When AuGaSe₂ (I-42m, tetragonal) is calculated with r2SCAN-L, the calculated lowest direct bandgap is 1.450 eV.

We ran HSEsol on a (010) film of Cs2Se (about 10 Å thick, with K for the outermost Cs) and found that its calculated lowest direct bandgap is 2.738 eV.

When the (110) facet of AlBiS₂ (P2/c, monoclinic) (slab thickness = 9.6 Å) is calculated with rev-vdW-DF2, the calculated lowest direct bandgap is 0.927 eV.

We ran HSE on the (010) facet of InAlTe₃ (P2₁/c, monoclinic) (slab thickness = 8.1 Å) and found that its calculated lowest direct bandgap is 1.970 eV.

We ran r2SCAN+D3(BJ) on Mg₂SeI₂ (R-3m, rhombohedral) and found that its calculated lowest direct bandgap is 3.646 eV.

We ran HSE on the (100) surface of NaO (Immm) (12.5 Å film) and found that its calculated lowest direct bandgap is 2.998 eV.

We ran HSEsol on Sc₄N₂Se₃ (C2/m, monoclinic) and found that its calculated lowest direct bandgap is 2.311 eV.

We ran BEEF-vdW on RhPoBr (C2/m, monoclinic) and found that its calculated lowest direct bandgap is 0.662 eV.

When the (100) facet of Rb₄OBr₂ (I4/mmm, tetragonal) (slab thickness = 10.8 Å) is calculated with HSE03, the calculated lowest direct bandgap is 1.551 eV.

When a nanosheet of NbSe₂Cl₂ (P-1, triclinic) (2-layer slab) is calculated with HSE12, the calculated lowest direct bandgap is 2.386 eV.

We ran HSE on the (100) facet of HgZnSeTe (Pmn2₁, orthorhombic) (slab thickness = 6.4 Å) and found that its calculated lowest direct bandgap is 2.009 eV.

We ran r²SCAN on the (11-20) facet of SrCoO₆At (P312, trigonal) (slab thickness = 5.2 Å) and found that its calculated lowest direct bandgap is 0.601 eV.

As measured, bulk BaBi2O6 (P-31m) has an optical gap of 2.6 eV (diffuse reflectance). When the (010) facet of BaBi₂O₆ (Fddd, orthorhombic) (slab thickness = 4.0 Å) is calculated with HSEsol, the calculated lowest direct bandgap is 2.993 eV.

When the (100) surface of Na5H4F (C2/m) (9.7 Å film) is calculated with HSE, the calculated lowest direct bandgap is 3.382 eV.

We ran HSE12s on the (100) surface of Ga2BN3 (Imm2) (8.8 Å film) and found that its calculated lowest direct bandgap is 3.527 eV.

When MgGeF₄ (P1, triclinic) is calculated with HSE, the calculated lowest direct bandgap is 5.823 eV.

When a sheet of HfZrS2Te2 (Cm) (2 layers) is calculated with HSE06+D3(BJ), the calculated lowest direct bandgap is 0.730 eV.

When the (001) facet of SrAuP (P2₁3, cubic) (slab thickness = 13.1 Å) is calculated with r²SCAN, the calculated lowest direct bandgap is 0.674 eV.

When titanium orthosilicate (P2₁/c, monoclinic) is calculated with LDA+U, the calculated lowest direct bandgap is 1.865 eV.

When the (100) surface of NbVO5 (P4/nmm) (6.8 Å film) is calculated with HSE, the calculated lowest direct bandgap is 4.510 eV.

Experimentally, bulk SrTa2O6 (orthorhombic, Pnma) has a band gap of 4.4 eV. When the (010) surface of SrTa2O6 (C2/m) (5.8 Å film) is calculated with GGA-PBEsol, the calculated lowest direct bandgap is 4.028 eV.

We ran r²SCAN on the (11-20) surface of In2Al2NP3 (P3m1) (7.7 Å film) and found that its calculated lowest direct bandgap is 1.464 eV.

We ran HSE on the (100) facet of Ba₂HfSe₄ (I4/mmm, tetragonal) (slab thickness = 5.1 Å) and found that its calculated lowest direct bandgap is 2.544 eV.

When the (110) facet of magnesium boron nitride (P4/mmm, tetragonal) (slab thickness = 8.7 Å) is calculated with HSE12s, the calculated lowest direct bandgap is 2.030 eV.